Within LDA, Mg4 S5 Zn1 (R3m, No. 160) is found to have an effective mass of electrons of 0.23 m_e.
Within r²SCAN, Al5 As2 P2 Sb1 (R3m, No. 160) is found to have an effective mass of electrons of 0.33 m_e.
Within optB86b-vdW, Cd1 Pb1 S1 Te1 (I$\bar{4}$m2, No. 119) is found to have a DOS within ~0.2 eV of E$_{F}$ of 0.102 states/eV per atom.
Al1 Mg1 Sc1 Te4 (I$\bar{4}$, No. 82) (-0.5% uniaxial strain along [110]) was studied in r²SCAN, where its total energy per atom referenced to zero strain equals 0.108 meV per atom and its axial stress under uniaxial loading (tensile positive) equals -0.191 GPa.
F6 Sb1 Tl1 (R$\bar{3}$, No. 148) was studied in HSE06 (remark: doubtful: it includes the strain energy of another functional's geometry), where its E$_{form}$ equals -2.35 eV atom⁻¹.
Ga3 Ge2 (R$\bar{3}$m, No. 166) was studied in HSE06 (remark: doubtful: it relaxed to a cell whose proportions differ from the given one's by over 8%), where its volume equals 19.6 Å³/atom.
Within PET-OMat-S (machine-learned potential), Mg2 O6 P1 Sb1 (Cmcm, No. 63) is found to have a volume of 12.6 Å³/atom.
Within SCAN+rVV10, Na1 S4 Sn2 Y1 (P2/m, No. 10) is found to have a calculated band gap E$_{g}$ of 1.04 eV.
Within r²SCAN, RuNi3Ge2Si2 (Amm2) is found to have a volume of 12.6 Å³/atom.
Within r²SCAN, MnB (I41/amd) is found to have a stiffness matrix element C13 of 122.3 GPa, a stiffness matrix element C33 of 532.7 GPa, a stiffness matrix element C44 of 205.8 GPa, a largest atomic spin magnetic moment of 2.326 μ_B, a Poisson's ratio (Hill) of 0.184 and an isotropic aggregate V$_{P}$ of 8.900 km s⁻¹.
Cs3 F6 Sc1 (Fm$\bar{3}$m, No. 225) was studied in PBEsol, where its volume equals 21.9 Å³/atom.
Nb1 Pb4 Rh6 Ti1 (Cmmm, No. 65) was studied in r²SCAN, where its volume equals 17.6 Å³/atom.